GGA-PBEsol gives the band of the symmetric N-H stretch of NH2 bonded to Hf (the higher in wavenumber of 2 such; one mode per cell) at the reacting site after the step N-HfCl2(NH2)* + NH3 → N-HfCl(NH2)2* + HCl (earlier: HfCl4 binds at N-H and loses Cl as HCl, then NH3 replaces the grafted group's Cl with NH2, releasing HCl) on β-Si3N4(0001) with 6.0 NH2 and 6.0 NH per nm² (1.5 nm² cell) (remark: the product may have lower forms) an average length of the stretching bonds of 1.023 Å.

r2SCAN+rVV10 predicts that the band of the symmetric Ru-C stretch of CH bonded to two C and Ru (one mode per cell) at the reacting site after the step O-H* + RuCp2 → O-Ru(C5H5)* + CpH on hydroxylated α-Al<sub>2</sub>O<sub>3</sub>(0001) (15.3 bridging OH/nm²) (simulation cell of 1.4 nm²) (remark: the product may have lower forms) has an average length of the stretching bonds of 2.110 Å and a longitudinal Cartesian force constant between the bonded atoms of 8.7 eV/Å².

r2SCAN+rVV10 predicts that the band of the Si-O stretch of OH bonded to Hf and Si (one mode per cell) at the reacting site after the step O-H* + Hf(OMe)4 → O-Hf(OMe)3* + MeOH on (101) surface of α-cristobalite SiO<sub>2</sub> with 4.9 Q³ silanols/nm² (simulation cell of 1.6 nm²) (remark: the product may have lower forms) has an average length of the stretching bonds of 1.665 Å and a longitudinal Cartesian force constant between the bonded atoms of 20.2 eV/Å².

r2SCAN+rVV10 gives the band of the O-H stretch of OH bonded to Ga and In (one mode per cell) at the reacting site after the step O-HfCl3* + H2O → O-HfCl2(OH)* + HCl (earlier: HfCl4 binds at O-H and loses Cl as HCl) on a-InGaZnO<sub>4</sub> terminated by OH at an areal density of 6.9 nm⁻² (simulation cell of 1.2 nm²) (remark: one small patch, and a learned potential made the glass; other bonds also changed, which the equation doesn't show; the product may have lower forms) an average length of the stretching bonds of 0.967 Å and a longitudinal Cartesian force constant between the bonded atoms of 48.1 eV/Å².